First-principles data

hexagonal Be<sub>2</sub>Os<sub>3</sub>SiTa<sub>3</sub> (#189), interstitial copper (Cu<sub>i</sub>) by r2SCAN -> single-atom copper binding energy in the host -3.04 eV, ΔV<sub>rel</sub>(Cu_i) 16.0 Å³, difference in total cell magnetic moment (with minus without one interstitial Cu atom) 0.00 μ_B